Relaxed structures from a DFT study of a Ge vacancy near the interface of SiO2 on Si0.5Ge0.5(001) strained to Si

They can include metastable forms and reference structures, such as a clean host or a free molecule. Learned potentials proposed many of the starting structures, and made any amorphous part.

A periodic cell (Ge43H6O69Si89, charge +4), relaxed in r2SCAN:
207
Lattice="10.8886 0 0 0 10.8886 0 0.5626 0.159 30.5215" pbc="T T T"
O 2.925 8.177 0.117
O 8.424 2.725 0.298
Si 1.747 7.101 0.517
Si 1.371 1.235 0.643
Si 4.482 4.13 0.553
Si 4.02 9.318 0.568
Si 7.352 1.553 0.725
Si 9.212 9.072 0.784
Si 9.505 3.817 0.885
Si 7.672 7.251 0.917
Si 2.873 5.405 1.806
Ge 5.691 8.18 1.898
Ge 5.79 2.815 2.03
Ge 0.229 8.194 2.009
Si 2.875 10.886 1.956
Si 8.339 10.827 2.107
Ge 0.166 2.621 2.182
Si 8.525 5.47 2.272
Ge 4.248 1.425 3.29
Si 1.675 4.03 3.266
Ge 4.237 6.768 3.265
Si 6.933 9.526 3.426
Si 1.549 9.586 3.391
Si 7.041 4.157 3.517
Ge 9.665 1.265 3.554
Ge 10.062 6.722 3.716
Si 2.844 8.133 4.701
Si 2.899 2.78 4.815
Ge 5.551 5.449 4.836
Si 8.376 8.176 4.817
Ge 5.532 10.864 4.832
Si 8.324 2.738 4.863
Ge 0.166 10.786 4.924
Ge 1.286 6.721 5.91
Ge 1.544 1.371 6.2
Si 4.182 4.114 6.229
Ge 6.963 6.846 6.202
Si 4.126 9.483 6.186
Ge 6.916 1.369 6.26
Si 9.595 9.524 6.282
Si 9.514 3.963 6.413
Si 2.7 5.424 7.498
Ge 11 8.124 7.575
Ge 5.547 8.217 7.621
Si 2.837 10.842 7.613
Ge 0.187 2.739 7.671
Ge 5.549 2.782 7.659
Si 8.255 5.458 7.657
Si 8.257 10.874 7.662
Ge 4.154 1.353 9.01
Si 1.526 4.104 9.049
Ge 4.089 6.817 8.95
Ge 9.635 6.788 9.043
Si 1.49 9.497 8.984
Ge 9.578 1.367 9.065
Si 6.94 4.088 9.06
Si 6.911 9.541 9.052
Si 2.863 2.752 10.448
Ge 5.515 5.442 10.426
Si 2.813 8.202 10.442
Si 8.266 8.174 10.409
Ge 11.005 10.827 10.445
Si 8.272 2.773 10.499
Ge 11.008 5.389 10.469
Ge 5.529 10.895 10.459
Ge 1.525 1.35 11.825
Ge 1.511 6.786 11.845
Ge 6.941 6.816 11.839
Si 9.566 9.494 11.807
Si 4.132 9.569 11.835
Ge 6.876 1.41 11.881
Si 4.194 4.078 11.855
Si 9.634 4.08 11.887
Ge 10.93 8.127 13.222
Ge 5.548 8.245 13.224
Si 8.195 10.811 13.184
Ge 11.038 2.716 13.288
Si 2.888 5.42 13.267
Si 8.293 5.425 13.298
Si 2.831 10.891 13.329
Ge 5.532 2.808 13.389
Ge 9.56 1.257 14.514
Si 1.571 4.074 14.646
Ge 4.228 6.854 14.641
Si 1.429 9.454 14.558
Si 6.888 9.548 14.675
Ge 4.135 1.399 14.814
Si 6.984 4.16 14.758
Ge 9.601 6.789 14.757
Si 10.905 10.73 15.886
Si 8.349 2.671 15.999
Si 2.774 8.182 15.992
Ge 11.101 5.386 16.101
Si 8.235 8.244 16.113
Si 3.003 3.002 16.25
Ge 5.793 5.731 16.152
Ge 5.588 10.894 16.194
O 1.045 0.934 16.529
Si 10.056 3.62 17.273
Si 4.211 4.612 17.402
Si 1.799 6.595 17.419
Si 3.957 9.611 17.377
Si 9.417 9.76 17.418
Si 7.283 1.176 17.456
Si 0.781 1.994 17.74
O 2.274 2.655 17.716
Ge 6.937 7.175 17.807
O 3.031 5.638 17.907
O 8.378 10.934 17.915
H 3.037 10.567 18.055
H 9.639 4.034 18.621
O 6.769 2.017 18.737
O 5.001 3.985 18.66
O 1.078 7.224 18.715
O 9.972 8.963 18.721
Si 5.323 8.559 18.93
O 11.188 1.154 19.019
Si 6.304 3.41 19.431
O 7.536 4.475 19.407
O 9.582 6.416 19.463
Si 10.62 7.675 19.491
Si 8.018 6.008 19.702
O 5.92 9.862 19.724
O 4.741 7.516 20.04
Si 10.936 1.217 20.632
O 5.845 3.12 20.923
O 9.347 1.162 20.982
O 11.04 8.136 20.967
O 0.701 2.603 21.098
O 0.732 10.766 21.243
O 4.668 0.79 21.298
O 7.747 6.311 21.267
Si 5.651 10.406 21.251
O 3.266 2.964 21.546
Si 4.555 7.655 21.666
Si 4.718 2.336 21.785
O 7.068 10.865 21.835
O 1.589 4.965 21.884
Si 10.966 9.446 21.93
O 3.03 7.261 22.001
Si 8.614 0.26 22.131
Si 1.773 3.345 22.054
O 4.946 9.183 22.05
O 9.392 9.73 22.194
O 5.514 6.644 22.465
Si 7.006 6.088 22.711
Si 2.325 6.057 22.826
O 6.992 4.532 23.163
O 5.231 2.497 23.31
O 0.846 9.16 23.309
O 8.738 1.023 23.539
O 1.453 2.817 23.543
O 3.469 5.223 23.615
O 1.346 6.669 23.947
O 7.687 6.958 23.888
Si 6.215 3.485 24.141
H 1.898 3.212 24.299
Si 0.679 8.043 24.465
O 10.019 7.749 24.712
Si 8.12 1.221 25.009
O 7.218 2.565 25.012
O 5.335 4.355 25.188
Si 3.922 5.125 25.151
Si 8.606 7.2 25.195
O 7.25 10.788 25.416
O 4.071 6.59 25.809
O 1.341 8.561 25.831
O 2.743 4.244 25.851
O 9.359 1.434 26.031
O 8.78 5.783 25.991
O 7.989 8.325 26.195
O 5.477 8.854 26.208
H 2.802 10.588 26.308
Si 6.94 9.539 26.401
O 0.812 2.645 26.713
Si 4.579 7.681 26.889
Si 2.163 9.42 26.919
Si 2.086 3.539 27.136
Si 10.192 2.216 27.157
O 9.415 3.6 27.532
Si 9.036 5.182 27.464
O 3.295 8.42 27.554
O 3.211 2.598 27.825
O 5.372 4.171 27.91
O 7.012 10.157 27.92
O 5.45 6.862 28.008
O 10.267 6.029 28.145
O 1.149 9.944 28.088
O 5.5 1.47 28.217
O 1.691 4.69 28.202
O 7.681 5.403 28.329
O 10.353 1.157 28.404
Si 4.664 2.825 28.471
Si 6.092 5.484 28.547
Si 6.264 0.247 28.947
Si 0.637 5.56 29.039
Si 11.053 10.743 29.068
O 1.466 6.782 29.729
O 9.989 9.688 29.74
O 5.193 10.257 29.811
O 7.34 0.936 29.954
O 4.516 3.104 30.084
H 8.096 6.897 30.059
H 2.441 2.352 30.184
O 10.927 4.632 30.222
O 5.822 5.406 30.173
O 0.969 0.333 30.408

A periodic cell (Ge43H6O69Si89, charge -4), relaxed in r2SCAN:
207
Lattice="10.8886 0 0 0 10.8886 0 0.5626 0.159 30.5215" pbc="T T T"
O 2.876 8.159 0.143
O 8.397 2.664 0.289
Si 4.444 4.151 0.691
Si 1.722 7.073 0.665
Si 3.949 9.311 0.675
Si 1.348 1.295 0.79
Si 7.312 1.539 0.837
Si 7.567 7.345 0.833
Si 9.2 9.09 0.838
Si 9.457 3.786 0.917
Si 2.805 5.339 1.91
Ge 5.644 8.212 1.98
Ge 5.752 2.797 2.124
Si 8.409 5.53 2.107
Ge 0.143 8.155 2.072
Si 2.815 10.869 2.052
Si 8.312 10.821 2.19
Ge 0.155 2.7 2.267
Ge 4.18 6.769 3.333
Ge 4.21 1.388 3.41
Si 7.073 4.171 3.529
Si 1.518 9.512 3.481
Si 6.883 9.547 3.53
Ge 9.629 1.322 3.617
Si 1.43 4.296 3.557
Ge 9.937 6.603 3.685
Si 2.84 2.823 4.756
Ge 5.551 5.434 4.846
Si 2.745 8.021 4.832
Si 8.356 8.143 4.763
Ge 0.144 10.799 4.943
Ge 5.506 10.869 4.935
Si 8.422 2.873 4.964
Ge 1.105 6.327 5.789
Si 9.896 4.345 6.09
Ge 1.54 1.408 6.222
Ge 6.996 1.425 6.223
Si 4.159 4.087 6.244
Ge 6.991 6.825 6.227
Si 4.079 9.431 6.193
Si 9.608 9.449 6.281
Si 2.737 5.471 7.505
Ge 0.217 8.042 7.494
Ge 5.582 2.773 7.636
Ge 10.991 2.813 7.592
Si 8.344 5.357 7.559
Ge 5.545 8.193 7.621
Si 2.809 10.825 7.605
Si 8.284 10.865 7.624
Ge 4.169 1.34 8.979
Ge 9.646 1.361 9.024
Si 1.558 4.073 8.993
Si 6.991 4.104 9.025
Ge 4.134 6.756 8.99
Ge 9.64 6.782 8.968
Si 1.457 9.469 8.982
Si 6.938 9.536 9.023
Si 2.874 2.738 10.408
Si 8.299 2.748 10.436
Ge 5.579 5.412 10.431
Ge 11.021 5.374 10.394
Si 2.835 8.195 10.399
Si 8.297 8.158 10.36
Ge 11.015 10.818 10.436
Ge 5.542 10.879 10.423
Ge 1.546 1.344 11.817
Ge 6.902 1.401 11.847
Si 4.204 4.068 11.837
Si 9.652 4.073 11.845
Ge 1.517 6.77 11.805
Ge 6.989 6.806 11.83
Si 9.579 9.481 11.789
Si 4.142 9.56 11.813
Ge 11.063 2.735 13.227
Si 2.888 5.409 13.222
Ge 10.945 8.116 13.184
Ge 5.572 8.249 13.166
Si 8.207 10.805 13.153
Si 8.326 5.414 13.251
Si 2.848 10.876 13.29
Ge 5.54 2.794 13.353
Ge 9.604 1.246 14.48
Si 1.446 9.44 14.538
Si 1.579 4.078 14.634
Ge 4.25 6.852 14.595
Si 7.012 4.143 14.713
Ge 9.627 6.772 14.739
Si 6.896 9.541 14.653
Ge 4.149 1.389 14.807
Si 10.917 10.706 15.843
Si 8.363 2.65 15.942
Si 2.792 8.168 15.953
Ge 11.122 5.388 16.081
Ge 5.806 5.703 16.09
Si 8.253 8.235 16.058
Si 3.012 3 16.194
Ge 5.608 10.89 16.17
O 1.063 0.842 16.612
Si 10.065 3.604 17.222
Si 4.224 4.606 17.332
Si 9.416 9.748 17.344
Si 7.315 1.161 17.405
Si 1.83 6.573 17.375
Si 3.972 9.593 17.354
Si 0.791 2.006 17.695
O 2.285 2.653 17.698
Ge 6.933 7.175 17.753
O 3.071 5.639 17.928
O 8.407 10.928 17.94
H 3.076 10.524 18.102
O 5.007 3.972 18.632
H 9.653 3.97 18.594
O 6.817 2.005 18.733
O 1.117 7.2 18.717
O 9.988 8.962 18.692
Si 5.341 8.539 18.875
O 11.238 1.254 19.073
Si 6.321 3.405 19.365
O 7.543 4.479 19.447
Si 10.637 7.667 19.419
O 9.598 6.41 19.48
Si 8.004 6.042 19.637
O 5.942 9.83 19.748
O 4.77 7.525 20.064
Si 10.933 1.247 20.64
O 5.85 3.111 20.88
O 11.051 8.132 20.926
O 9.342 1.181 21.01
O 7.759 6.336 21.248
Si 5.652 10.398 21.23
O 4.662 0.784 21.308
O 0.669 2.597 21.252
O 0.709 10.778 21.251
O 3.267 2.957 21.545
Si 4.737 2.343 21.744
Si 4.587 7.667 21.662
O 1.612 4.964 21.938
Si 10.945 9.43 21.875
O 7.05 10.889 21.86
O 3.062 7.269 22.036
Si 8.607 0.249 22.123
Si 1.8 3.345 22.113
O 4.949 9.199 22.081
O 9.366 9.707 22.143
O 5.543 6.676 22.504
Si 7.047 6.117 22.687
Si 2.348 6.075 22.858
O 7.02 4.554 23.146
O 5.24 2.53 23.276
O 0.81 9.16 23.271
O 8.755 0.955 23.561
O 1.563 2.842 23.627
O 3.484 5.247 23.656
O 1.337 6.693 23.948
O 7.746 6.964 23.881
Si 6.235 3.503 24.113
H 2.002 3.269 24.372
Si 0.688 8.081 24.466
O 10.036 7.798 24.769
Si 8.133 1.21 25.026
O 7.238 2.561 24.953
O 5.369 4.368 25.169
Si 3.948 5.125 25.195
Si 8.614 7.227 25.229
O 7.235 10.806 25.458
O 4.085 6.592 25.837
O 1.417 8.637 25.77
O 2.78 4.217 25.859
O 9.386 1.466 26.004
O 8.795 5.822 26.016
O 7.969 8.364 26.19
O 5.461 8.85 26.243
H 2.854 10.604 26.408
Si 6.911 9.566 26.476
O 0.823 2.68 26.702
Si 4.577 7.672 26.954
Si 2.158 9.442 26.974
Si 10.207 2.239 27.171
Si 2.094 3.563 27.186
O 9.404 3.62 27.468
Si 9.041 5.206 27.511
O 3.266 8.395 27.568
O 3.208 2.621 27.861
O 5.357 4.169 27.915
O 5.455 6.841 28.026
O 1.064 9.941 28.038
O 6.963 10.181 27.964
O 1.679 4.769 28.149
O 5.461 1.455 28.245
O 10.272 6.041 28.167
O 7.659 5.386 28.306
O 10.355 1.172 28.367
Si 4.662 2.83 28.556
Si 6.08 5.457 28.63
Si 6.199 0.241 29.061
Si 0.623 5.54 29.124
Si 11.058 10.782 29.123
O 1.441 6.734 29.816
O 9.961 9.793 29.763
O 5.111 10.219 29.829
H 7.825 7.297 29.909
O 7.282 0.933 30.015
O 4.546 3.129 30.123
O 10.876 4.468 30.12
O 5.825 5.379 30.213
O 1.099 0.419 30.301
H 2.52 2.404 30.376

A periodic cell (Ge43H6O69Si89, charge -2), relaxed in r2SCAN:
207
Lattice="10.8886 0 0 0 10.8886 0 0.5626 0.159 30.5215" pbc="T T T"
O 2.968 8.155 0.089
O 8.397 2.664 0.274
Si 4.522 4.134 0.64
Si 1.784 7.103 0.599
Si 4.052 9.276 0.638
Si 1.446 1.192 0.711
Si 7.358 1.499 0.816
Si 9.462 3.754 0.933
Si 9.352 9.023 1.011
Si 7.809 7.22 1.153
Si 2.874 5.366 1.809
Ge 5.741 8.165 1.966
Si 2.881 10.817 2.03
Ge 0.173 2.553 2.138
Ge 5.799 2.792 2.091
Ge 0.269 7.937 2.226
Si 8.345 10.796 2.2
Si 8.657 5.396 2.429
Si 1.433 4.206 3.289
Ge 4.216 6.771 3.303
Ge 4.176 1.462 3.361
Si 1.54 9.52 3.455
Si 6.917 9.536 3.546
Ge 9.642 1.305 3.605
Si 7.058 4.131 3.576
Ge 10.587 5.836 4.037
Si 8.418 8.106 4.746
Si 2.78 2.884 4.76
Ge 5.562 5.465 4.85
Si 2.893 8.173 4.78
Ge 5.496 0.047 4.854
Ge 0.145 10.787 4.93
Si 8.332 2.761 4.952
Ge 1.334 6.78 5.961
Si 9.694 4.291 6.054
Ge 1.501 1.436 6.193
Si 4.132 4.145 6.211
Ge 6.968 6.912 6.208
Si 4.138 9.545 6.223
Ge 6.921 1.398 6.264
Si 9.534 9.505 6.254
Ge 10.979 2.877 7.54
Si 2.715 5.488 7.514
Ge 5.529 2.822 7.627
Si 8.274 5.435 7.551
Ge 5.544 8.25 7.636
Ge 11.011 8.188 7.561
Si 2.795 10.905 7.598
Si 8.253 10.893 7.652
Ge 4.141 1.397 8.992
Ge 9.591 1.452 8.993
Si 1.497 4.123 8.993
Si 6.942 4.152 9.009
Ge 4.089 6.849 8.977
Ge 9.611 6.805 8.974
Si 1.45 9.563 8.992
Si 6.916 9.574 9.057
Si 2.836 2.789 10.403
Si 8.251 2.812 10.434
Ge 10.985 5.42 10.406
Ge 5.522 5.465 10.398
Si 8.272 8.191 10.373
Si 2.792 8.256 10.411
Ge 5.511 10.929 10.429
Ge 10.966 10.905 10.406
Ge 1.511 1.391 11.809
Ge 6.877 1.443 11.845
Si 4.174 4.113 11.826
Si 9.616 4.111 11.847
Ge 1.489 6.816 11.806
Ge 6.946 6.84 11.82
Si 9.557 9.531 11.777
Si 4.118 9.606 11.824
Si 8.179 10.84 13.148
Ge 11.02 2.76 13.225
Si 2.862 5.45 13.218
Si 8.286 5.449 13.25
Ge 10.916 8.16 13.176
Ge 5.54 8.277 13.163
Ge 5.512 2.829 13.339
Si 2.813 10.923 13.288
Ge 9.568 1.277 14.482
Si 1.418 9.475 14.533
Si 1.547 4.104 14.614
Ge 4.226 6.883 14.594
Si 6.867 9.566 14.642
Si 6.977 4.172 14.71
Ge 9.592 6.815 14.72
Ge 4.125 1.423 14.795
Si 10.891 10.741 15.843
Si 8.325 2.682 15.944
Si 2.765 8.198 15.948
Ge 11.082 5.413 16.052
Ge 5.772 5.728 16.09
Si 8.216 8.257 16.055
Si 2.975 3.023 16.185
Ge 5.57 10.908 16.158
O 1.037 0.886 16.589
Si 10.036 3.635 17.214
Si 4.19 4.621 17.327
Si 9.39 9.767 17.343
Si 7.272 1.182 17.398
Si 1.79 6.597 17.355
Si 3.95 9.609 17.363
Si 0.76 2.032 17.698
O 2.252 2.687 17.686
Ge 6.909 7.184 17.754
O 3.029 5.656 17.889
O 8.374 10.95 17.903
H 3.042 10.553 18.077
O 4.967 3.986 18.619
H 9.624 4.022 18.577
O 6.76 2.011 18.717
O 1.072 7.219 18.684
O 9.95 8.973 18.679
Si 5.321 8.544 18.886
O 11.192 1.261 19.051
Si 6.275 3.412 19.364
O 7.506 4.477 19.406
Si 10.6 7.676 19.412
O 9.562 6.418 19.454
Si 7.978 6.029 19.637
O 5.945 9.824 19.74
O 4.76 7.516 20.057
Si 10.907 1.242 20.631
O 5.808 3.124 20.873
O 11.023 8.13 20.909
O 9.318 1.176 21
O 0.654 2.588 21.229
O 7.734 6.295 21.243
Si 5.646 10.392 21.229
O 0.686 10.768 21.222
O 4.652 0.774 21.27
O 3.243 2.924 21.572
Si 4.718 2.321 21.745
Si 4.578 7.656 21.664
O 1.609 4.95 21.909
Si 10.925 9.427 21.865
O 7.035 10.89 21.864
O 3.056 7.248 22.027
Si 8.593 0.248 22.128
Si 1.773 3.333 22.112
O 4.939 9.19 22.068
O 9.347 9.703 22.135
O 5.538 6.669 22.505
Si 7.032 6.084 22.694
Si 2.336 6.053 22.843
O 6.98 4.527 23.164
O 5.248 2.471 23.268
O 0.794 9.148 23.254
O 8.76 0.954 23.562
O 1.496 2.85 23.626
O 3.456 5.221 23.662
O 1.31 6.669 23.916
O 7.765 6.924 23.869
Si 6.213 3.457 24.125
H 1.922 3.28 24.376
Si 0.686 8.062 24.445
O 10.042 7.785 24.789
Si 8.141 1.191 25.032
O 7.229 2.531 24.971
O 5.309 4.286 25.179
Si 3.917 5.094 25.201
Si 8.626 7.179 25.221
O 7.262 10.767 25.45
O 1.465 8.608 25.724
O 4.114 6.559 25.834
O 2.718 4.241 25.896
O 9.39 1.444 26.021
O 8.816 5.761 25.994
O 7.959 8.298 26.19
O 5.462 8.845 26.245
Si 6.931 9.526 26.458
H 2.834 10.591 26.477
O 0.842 2.605 26.801
Si 4.593 7.649 26.943
Si 2.155 9.386 26.967
Si 10.206 2.171 27.219
Si 2.112 3.519 27.228
O 9.423 3.572 27.522
Si 9.089 5.169 27.492
O 3.272 8.35 27.566
O 3.293 2.601 27.824
O 5.454 4.159 27.904
O 5.492 6.836 28.019
O 1.005 9.809 28.016
O 7.017 10.137 27.954
O 10.355 6.004 28.088
O 5.549 1.448 28.222
O 1.72 4.66 28.283
O 7.733 5.427 28.325
O 10.311 1.054 28.395
Si 4.743 2.821 28.514
Si 6.147 5.464 28.608
Si 6.268 0.222 29.026
Si 0.648 5.546 29.125
Si 11.07 10.673 29.124
O 1.472 6.765 29.781
O 5.173 10.229 29.821
O 10.078 9.67 29.918
O 7.346 0.893 30.004
O 4.609 3.118 30.09
O 1.204 0.362 30.204
O 10.808 4.605 30.191
O 5.881 5.389 30.199
H 8.284 6.863 30.28
H 2.625 2.359 30.368

A periodic cell (Ge43H6O69Si89, charge +2), relaxed in HSE06:
207
Lattice="10.8886 0 0 0 10.8886 0 0.5626 0.159 30.5215" pbc="T T T"
O 2.942 8.163 0.14
O 8.423 2.729 0.335
Si 4.495 4.143 0.588
Si 1.764 7.092 0.559
Si 4.031 9.305 0.608
Si 1.392 1.232 0.681
Si 7.352 1.554 0.762
Si 9.239 9.083 0.827
Si 9.511 3.81 0.93
Si 7.706 7.256 0.981
Si 2.886 5.401 1.828
Ge 5.705 8.17 1.924
Ge 0.248 8.191 2.036
Si 2.878 10.869 1.982
Ge 5.8 2.824 2.056
Si 8.338 10.826 2.127
Ge 0.174 2.608 2.203
Si 8.561 5.471 2.325
Ge 4.245 1.429 3.307
Si 1.677 4.034 3.296
Ge 4.242 6.763 3.292
Si 6.937 9.524 3.45
Si 1.559 9.582 3.428
Ge 9.665 1.258 3.58
Si 7.052 4.162 3.554
Ge 10.118 6.718 3.768
Si 2.846 8.124 4.705
Si 2.898 2.776 4.841
Si 8.382 8.168 4.833
Si 8.314 2.717 4.87
Ge 5.549 5.44 4.851
Ge 0.159 10.776 4.935
Ge 5.52 10.855 4.854
Ge 1.264 6.712 5.888
Ge 1.549 1.357 6.213
Ge 6.966 6.839 6.215
Si 4.12 9.466 6.202
Ge 6.904 1.361 6.275
Si 4.176 4.109 6.25
Si 9.586 9.515 6.298
Si 9.466 3.894 6.486
Si 2.679 5.414 7.491
Ge 10.986 8.114 7.577
Ge 5.549 8.209 7.627
Si 2.831 10.829 7.614
Ge 0.209 2.726 7.684
Ge 5.539 2.775 7.671
Si 8.237 5.447 7.676
Si 8.244 10.863 7.666
Ge 4.142 1.342 9.017
Ge 4.069 6.813 8.951
Si 1.479 9.491 8.989
Ge 9.558 1.365 9.07
Si 1.523 4.108 9.068
Si 6.919 4.08 9.085
Ge 9.629 6.776 9.053
Si 6.905 9.538 9.065
Si 2.857 2.745 10.439
Ge 5.49 5.434 10.415
Si 2.802 8.207 10.426
Si 8.255 8.17 10.399
Ge 10.992 10.824 10.43
Si 8.261 2.773 10.493
Ge 10.995 5.385 10.471
Ge 5.519 10.893 10.454
Ge 1.517 1.346 11.823
Ge 1.508 6.789 11.845
Ge 6.928 6.81 11.832
Si 9.553 9.488 11.802
Si 4.122 9.565 11.837
Ge 6.872 1.403 11.885
Si 4.178 4.068 11.858
Si 9.621 4.072 11.893
Ge 11.027 2.714 13.249
Si 2.878 5.417 13.244
Ge 10.921 8.13 13.201
Ge 5.536 8.245 13.185
Si 8.184 10.801 13.167
Si 8.274 5.419 13.263
Si 2.822 10.884 13.3
Ge 5.519 2.802 13.371
Ge 9.566 1.242 14.494
Si 1.425 9.45 14.55
Si 1.56 4.069 14.623
Ge 4.235 6.846 14.62
Si 6.976 4.155 14.738
Ge 9.582 6.787 14.732
Si 6.872 9.535 14.656
Ge 4.127 1.387 14.808
Si 8.336 2.662 15.941
Si 10.899 10.723 15.857
Ge 11.086 5.385 16.04
Si 2.775 8.173 15.953
Ge 5.786 5.721 16.12
Si 8.214 8.234 16.066
Si 2.981 2.995 16.197
Ge 5.575 10.879 16.162
O 1.035 0.891 16.563
Si 10.043 3.613 17.208
Si 4.194 4.596 17.343
Si 7.277 1.171 17.4
Si 1.789 6.578 17.359
Si 3.948 9.594 17.362
Si 9.394 9.749 17.351
Si 0.766 2.01 17.707
O 2.256 2.662 17.675
Ge 6.918 7.18 17.781
O 3.02 5.626 17.862
O 8.373 10.932 17.87
H 3.024 10.557 18.018
H 9.601 4.044 18.542
O 4.984 3.971 18.613
O 6.77 2.019 18.688
O 1.063 7.204 18.663
O 9.952 8.944 18.657
Si 5.314 8.557 18.906
O 11.183 1.235 19.035
Si 6.288 3.405 19.375
O 7.514 4.474 19.394
Si 10.608 7.668 19.424
O 9.573 6.411 19.452
Si 8.001 6.011 19.659
O 5.915 9.852 19.724
O 4.756 7.522 20.049
Si 10.921 1.248 20.631
O 5.822 3.109 20.87
O 11.042 8.153 20.896
O 9.335 1.185 20.996
O 0.675 2.612 21.168
O 7.745 6.3 21.241
Si 5.644 10.405 21.233
O 0.709 10.783 21.219
O 4.655 0.784 21.292
O 3.254 2.957 21.554
Si 4.577 7.664 21.662
Si 4.714 2.334 21.751
O 7.053 10.879 21.832
O 1.597 4.964 21.927
Si 10.947 9.446 21.864
O 3.059 7.252 22.012
Si 8.604 0.251 22.113
Si 1.775 3.345 22.085
O 4.943 9.194 22.056
O 9.371 9.718 22.131
O 5.547 6.681 22.487
Si 7.034 6.098 22.69
Si 2.342 6.068 22.842
O 6.989 4.545 23.155
O 5.239 2.505 23.271
O 0.812 9.159 23.252
O 8.748 0.96 23.548
O 1.488 2.824 23.584
O 3.475 5.235 23.643
O 1.362 6.702 23.95
O 7.754 6.94 23.87
Si 6.218 3.483 24.112
H 1.942 3.233 24.323
Si 0.693 8.082 24.442
O 10.05 7.777 24.763
Si 8.128 1.214 25.004
O 7.229 2.556 24.963
O 5.335 4.321 25.181
Si 3.939 5.115 25.17
Si 8.629 7.21 25.199
O 7.248 10.804 25.452
O 4.111 6.574 25.828
O 1.393 8.655 25.764
O 2.755 4.25 25.878
O 9.367 1.461 26.016
O 8.805 5.808 26.013
O 7.981 8.338 26.177
O 5.478 8.856 26.24
Si 6.939 9.549 26.427
H 2.857 10.626 26.389
O 0.825 2.647 26.734
Si 4.587 7.673 26.91
Si 2.179 9.442 26.926
Si 10.199 2.218 27.159
Si 2.095 3.544 27.163
O 9.426 3.608 27.524
Si 9.052 5.191 27.483
O 3.283 8.4 27.543
O 3.225 2.614 27.848
O 5.398 4.165 27.926
O 7.005 10.162 27.942
O 5.454 6.855 28.027
O 1.131 9.931 28.073
O 1.685 4.69 28.221
O 10.28 6.025 28.174
O 5.493 1.465 28.253
O 7.691 5.41 28.332
O 10.348 1.139 28.382
Si 4.678 2.832 28.503
Si 6.105 5.48 28.573
Si 6.266 0.247 28.988
Si 0.641 5.551 29.083
Si 11.063 10.744 29.076
O 1.48 6.76 29.771
O 10.016 9.7 29.776
O 5.205 10.248 29.846
O 7.341 0.946 29.977
O 4.53 3.128 30.102
H 8.138 6.889 30.127
O 10.916 4.618 30.243
O 5.839 5.406 30.188
H 2.513 2.355 30.258
O 1.009 0.369 30.369
